Simulation summary

Q: What does DFT-LDA give for hexagonal Mg3YSc3 (0001) (space group #176) (d_slab = 7.8 Å) (remark: doubtful: it includes the strain energy of another functional's geometry)?
A: The surface energy is 1.11 J/m².

Q: What does HSE give for tetragonal TiCuSb (001) (space group #139) (d_slab = 13.4 Å) (remark: doubtful: it includes the strain energy of another functional's geometry)?
A: The surface energy is 0.88 J/m².

Task: estimate the HSE result for tetragonal Hf5Ru4In (101) (space group #123) (d_slab = 9.4 Å) (remark: doubtful: it includes the strain energy of another functional's geometry).
Answer: surface energy 2.49 J/m²

Q: What does GGA-PBEsol give for rhombohedral PtNiO2 (11-20) (space group #166) (d_slab = 4.3 Å) (remark: not the ground state)?
A: The surface energy is 1.41 J/m².

Task: estimate the r²SCAN+SOC result for orthorhombic CuAsSe (100) (space group #62) (d_slab = 5.8 Å) (remark: doubtful: it includes the strain energy of another functional's geometry).
Answer: surface energy 0.38 J/m²

Task: estimate the BLYP result for orthorhombic La4As2TeS (110) (space group #74) (d_slab = 15.3 Å) (remark: doubtful: it includes the strain energy of another functional's geometry).
Answer: surface energy 0.38 J/m²

Task: estimate the GGA-PBEsol result for monoclinic Ag2SiTe3 (010) (space group #9) (d_slab = 19.9 Å).
Answer: surface energy 0.30 J/m²

Q: What does r²SCAN give for orthorhombic Ta2W (110) (space group #63) (d_slab = 9.4 Å)?
A: The surface energy is 3.33 J/m².

Task: estimate the GGA-PBEsol result for tetragonal NbMo8 (110) (space group #139) (d_slab = 13.3 Å).
Answer: surface energy 3.14 J/m²

Task: estimate the r²SCAN+rVV10+SOC result for orthorhombic GaAlAsSb (100) (space group #25) (d_slab = 14.6 Å) (remark: doubtful: it includes the strain energy of another functional's geometry).
Answer: surface energy 0.80 J/m²

Task: estimate the HSE result for tetragonal CaMnSb2 (100) (space group #129) (d_slab = 6.4 Å) (remark: not the ground state; doubtful: it includes the strain energy of another functional's geometry).
Answer: surface energy 1.08 J/m²

Task: estimate the GGA-PBEsol result for trigonal LuCuZnAs2 (11-20) (space group #156) (d_slab = 4.0 Å).
Answer: surface energy 0.81 J/m²

Q: What does HSE give for orthorhombic AuSn (100) (space group #62) (d_slab = 8.7 Å) (remark: doubtful: it includes the strain energy of another functional's geometry)?
A: The surface energy is 0.62 J/m².

Q: What does GGA-PBEsol give for the (11-20) surface of Nb2GaC MAX phase (space group P63/mmc) (6.2 Å film)?
A: The surface energy is 2.71 J/m².

Q: What does PET-OMat-S (machine-learned potential) give for tetragonal MgSc3Fe2 (110) (space group #123) (d_slab = 6.6 Å)?
A: The surface energy is 1.37 J/m².

Task: estimate the GGA-PBEsol result for monoclinic In2Al3N5 (100) (space group #5) (d_slab = 10.9 Å).
Answer: surface energy 2.70 J/m²

Q: What does HSE give for tetragonal Cr4Ru (100) (space group #87) (d_slab = 12.8 Å) (remark: doubtful: it includes the strain energy of another functional's geometry)?
A: The surface energy is 3.22 J/m².

Q: What does DFT-LDA give for the (001) surface of CaGeO3 perovskite (space group Pnma) (5.3 Å film) (remark: doubtful: it includes the strain energy of another functional's geometry)?
A: The surface energy is 1.23 J/m².

Task: estimate the r²SCAN+D3(BJ)-ATM result for monoclinic LaSeO3F (001) (space group #11) (d_slab = 6.7 Å).
Answer: surface energy 0.53 J/m²

Task: estimate the PET-OMat-S (machine-learned potential) result for monoclinic Sc6PAs5 (010) (space group #12) (d_slab = 5.7 Å).
Answer: surface energy 1.35 J/m²

Q: What does GGA-PBEsol give for tetragonal ZrGeO4 (110) (space group #141) (d_slab = 7.1 Å)?
A: The surface energy is 1.15 J/m².

Task: estimate the HSEsol result for hexagonal LaIrZn (11-20) (space group #187) (d_slab = 6.5 Å) (remark: doubtful: it includes the strain energy of another functional's geometry).
Answer: surface energy 1.29 J/m²

Task: estimate the PET-OMAD-S (machine-learned potential) result for tetragonal TiTa2NbC4 (110) (space group #99) (d_slab = 8.8 Å).
Answer: surface energy 1.67 J/m²

Q: What does PET-OMAD-S (machine-learned potential) give for the (100) surface of Ru3Ir (space group Imm2) (6.8 Å film)?
A: The surface energy is 3.63 J/m².

Q: What does PET-OMat-S (machine-learned potential) give for tetragonal Co2Ni (110) (space group #139) (d_slab = 6.9 Å)?
A: The surface energy is 2.53 J/m².

Q: What does vdW-DF3-opt2 give for tetragonal Zr2TiNbN4 (110) (space group #99) (d_slab = 11.1 Å) (remark: doubtful: it includes the strain energy of another functional's geometry)?
A: The surface energy is 1.56 J/m².

Task: estimate the PET-OMAD-S+D3(BJ) (machine-learned potential) result for wurtzite AlP (11-20) (d_slab = 15.4 Å).
Answer: surface energy 1.22 J/m²

Q: What does r²SCAN give for tetragonal Ag3CuAl3 (110) (space group #107) (d_slab = 8.4 Å)?
A: The surface energy is 0.99 J/m².

Q: What does r²SCAN+rVV10 give for tetragonal Ti2Nb2CN3 (110) (space group #99) (d_slab = 4.3 Å)?
A: The surface energy is 1.72 J/m².

Task: estimate the PET-OMAD-S (machine-learned potential) result for tetragonal Rh5Pt (110) (space group #123) (d_slab = 7.6 Å).
Answer: surface energy 2.54 J/m²

Task: estimate the GGA-PBEsol result for monoclinic CrPtNi3 (010) (space group #12) (d_slab = 5.4 Å).
Answer: surface energy 2.77 J/m²

Task: estimate the r²SCAN result for hexagonal CoAl6Ge2 (10-10) (space group #189) (d_slab = 5.7 Å).
Answer: surface energy 0.79 J/m²